DFT results

Formula & Symmetry & Case & Method & Remark & Result \\
\hline
alpha-gallium mononitride & - & defect pair of a P substitutional on N and a B substitutional on Ga, charge 0, atom: B with 3 N at 1.64 to 1.65 Å and 1 P at 1.96 Å, part of the defect & DFT (r2SCAN) & - & Bader charge of B (ground state) 1.97 e \\
hafnium(IV) silicate (HfSiO$_{4}$) & I4$_{1}$/amd, No. 141 & defect pair of a H interstitial and a vacancy on the O sublattice, most stable configuration of each charge state & DD-r²SCAN & a doubtful electronic state; not checked against measurements & transition level above valence band (-1/-2) 6.86 eV; pressure coefficient of the transition level's height above the valence band (-1/-2) 21 meV/GPa; pressure coefficient of the transition level's depth below the conduction band (-1/-2) 3 meV/GPa \\
beta-gallium sesquioxide & C2/m, No. 12 & defect pair of a vacancy on the Ga sublattice and a Hf substitutional on Ga, ground-state configuration along the migration path & DFT (PBEsol) & depends on the cell's size; not checked against measurements & relaxation volume (charge -2, Fermi level at the valence band top) 8.7 Å³; relaxation volume (charge -2, Fermi level at the conduction band bottom) -5.9 Å³ \\
free pair of neutral barium and tungsten atoms & - & lowest-lying state found, central collision (b = 0), energy in the centre-of-mass frame & scalar-relativistic r²SCAN & not checked against measurements; lacks spin-orbit coupling, which matters here & distance of closest approach (at 1 eV) 2.105 Å; distance of closest approach (at 3 eV) 1.966 Å; distance of closest approach (at 10 eV) 1.766 Å; distance of closest approach (at 30 eV) 1.544 Å; distance of closest approach (at 100 eV) 1.267 Å \\